Computed values

| Crystal | Symmetry | Method | Remark | Result |
|---|---|---|---|---|
| rhombohedral CaV₃O₆ | R3m | PBE+U | - | formation energy -2.29 eV atom⁻¹ |
| monoclinic AlSBr | C2/m | MS0 | doubtful: it includes the strain energy of another functional's geometry | E − E(P21/m) -5.86 meV per atom |
| orthorhombic AgZn₅ | Cmmm | WC | - | DOS within ~0.2 eV of E_F 0.295 states/eV per atom |
| rhombohedral Al₃PO₇ | R3m | MACE-MPA-0 (machine-learned potential) | - | formation energy -2.95 eV atom⁻¹ |
| hexagonal TaNb₂WTe₈ | P6̄m2 | rev-vdW-DF2 | - | DOS within ~0.4 eV of E_F 0.638 states/eV per atom |
| monoclinic Ni₃PdPt₄Pb₄ | Cm | SevenNet-l3i5 (machine-learned potential) | - | volume per atom 18.4 Å³ per atom |
| orthorhombic MgSn₂ZnTe₄ | Pmm2 | SCAN | - | directionally averaged hole effective mass (harmonic mean) 0.412 m0 |
| hexagonal Zr₄HfSiN₂ | P6̄m2 | SevenNet-0 (machine-learned potential) | - | volume per atom 17.1 Å³ per atom |